First-principles data

| formula | case | theory | remark | result |
|---|---|---|---|---|
| clean p(2×2)-reconstructed Si(100) surface with asymmetric dimers | reaction Si3H8 → SiH2(SiH3)* + SiH3*, 1.18 nm² of surface per supercell | rev-vdW-DF2//r2SCAN+rVV10 | r2SCAN+rVV10 missed its lab check on barriers; a higher saddle may lie on the way; a lower path may exist; an unconfirmed saddle | activation energy Ea referenced to the adsorbed state 0.66 eV; apparent activation energy relative to the separated reactants -0.12 eV |
| amorphous SiO2 film surface with an areal OH density of 4.1/nm² | reaction O-H* + Mo(C6H6)2 → O-Mo(C6H6)(C6H6·H)* at a full inhibitor layer of acetic acid (bound by AcOH + OH* → C2H3O2* + H2O; 3.4 per nm²), 1.45 nm² of surface per supercell | r2SCAN+rVV10 | not checked against measurements; one patch of a glass that a learned potential made; the slab has a lower form | activation energy Ea referenced to the adsorbed state 2.58 eV |
| amorphous Si3N4 with 4.3×10¹⁴ cm⁻² NH2 and 4.3×10¹⁴ cm⁻² NH | reaction CoCp(CO)2 → CoC7H5O2* (in which the surface's Si-N bond parts; CoCp(CO)2 = dicarbonyl(cyclopentadienyl)cobalt), 1.16 nm² of surface per supercell | ωB97M-V//r2SCAN+rVV10 | r2SCAN+rVV10 missed its lab check on barriers; its edge-sharing tetrahedra may be unusually reactive; one patch of a glass that a learned potential made; the slab has a lower form | activation energy Ea referenced to the adsorbed state 1.74 eV; apparent activation energy relative to the separated reactants 0.97 eV |
| amorphous HfO2 with 6.7 OH per nm² | reaction [C6H5N]H* + Hf(NEtMe)4 → [C6H5N]Hf(NEtMe)3* + HNEtMe (Hf(NEtMe)4 = tetrakis(ethylmethylamido)hafnium) at a full inhibitor layer of aniline (bound by aniline + OH* → C6H6N* + H2O; 4.2 per nm²), 1.19 nm² cell | r2SCAN+rVV10 | not checked against measurements; a higher saddle may lie on the way; an unconfirmed saddle; crowded by its periodic images; one patch of a glass that a learned potential made | activation energy Ea referenced to the adsorbed state 2.32 eV |
| otherwise H-covered Si(001)-2×1 | reaction SiH3* + H* → SiH2* + H2(g) (elimination from an adsorbed fragment; the group's H leaves with the other site's H, and its Si atom bonds to that site) at neighbouring atoms of two dimers in one row (Ge-SiH3 and Ge-H), 2.36 nm² cell | RPBE//r2SCAN+rVV10 | not checked against measurements | forward reaction barrier, Ea,fwd 2.31 eV; reverse activation energy from the adsorbed products 1.44 eV |